Computed values

crystal; space group; functional; mean distance from Ru to its 16 nearest neighbours [Å]
orthorhombic Co₄RuWSi₄; No. 65; r2SCAN; 2.883